Simulation summary

When cubic RuSrO3 in Pm-3m is calculated with HSE03 (remark: not the ground state), the net magnetic moment is 0.40 μB per atom. In the lab, RuSrO3 (perovskite) shows a saturation moment per atom of 0.32 μB (approximate, ground state).